Simulation summary

crystal & symmetry & case & theory & remark & result & observed \\
\hline
gallium sulfide (GaS$_2$) & P-4m2 & (110) slab & optB86b-vdW & perhaps lowered by a distortion & surface energy per unit area 0.38 J/m^2 & - \\
lanthanum ruthenium platinum silicide (LaRuPtSi$_2$) & P4/nmm & (112) slab & r2SCAN & - & surface energy per unit area 1.63 J/m^2 & - \\
TlSbTe$_2$ (thallium antimony telluride) & R-3m & - & r2SCAN+rVV10 & - & density ρ 7.25 g cm⁻³; energy above the lowest-energy combination of other phases -24 meV per atom; cohesive energy per atom 2.78 eV/atom & density = 7.34 g/cm³ (X-ray density) \\
layered α-lithium aluminate & - & - & r2SCAN+rVV10 & - & density ρ 3.45 g cm⁻³; energy above the lowest-energy combination of other phases -89 meV per atom; cohesive energy per atom 5.78 eV/atom & density = 3.4 g/cm³ (α, theoretical density) \\
magnesium cadmium zinc arsenide (MgCdZnAs$_2$) & P3m1 & - & r2SCAN & - & net magnetic moment μ 0.00 Bohr magnetons per atom & - \\
Y-Hf-Re compound YHf$_2$Re$_6$ & P6$_3$/mmc & - & r2SCAN & - & bulk modulus B 253 GPa & - \\
MgMo$_2$O$_7$ (magnesium dimolybdate) & P2$_1$/c & - & HSE06 & - & ΔH$_f$ -2.16 eV/atom & - \\
Ta7Sb2O & I4/mmm & - & r2SCAN & - & average volume per atom 18.8 Å³/atom & - \\
LiY$_2$SbO$_6$ & P2$_1$/c & - & r2SCAN & - & energy above the lowest-energy combination of other phases 27 meV per atom & - \\
AgAlTe2 & I-42d & - & r2SCAN+rVV10 & - & E$_b$ (hydrogenic acceptor) 71.1 meV; hydrogenic acceptor radius 10.5 Å; shallow-donor binding energy in the hydrogenic effective-mass approximation 22.2 meV; hydrogenic donor radius 34.4 Å; static dielectric constant for point-charge screening 9.4 & - \\
strontium platinum oxide (SrPtO$_3$) & Pbca & - & r2SCAN & - & ⟨γ⟩_Wulff 0.78 J/m^2; percentage area of the main crystallographic form in the equilibrium habit 48 %; flatness of the equilibrium crystal shape 1.11; degree of elongation of the equilibrium particle shape 3.23; sphericity of the Wulff shape 0.78; nanoparticle formation energy (size 5 nm) -1.604 eV/atom & - \\
Ba2Bi2O5 & P21/m & - & r2SCAN+U & - & modulus of rigidity (G) 22 GPa; modulus of elasticity 55 GPa & - \\